Simulation summary

NiSn2F6 [P-3, No. 147], (10-10) face, 10.1 Å thin film
functional: PBEsol+U
net magnetic moment μ: 0.2 Bohr magnetons per atom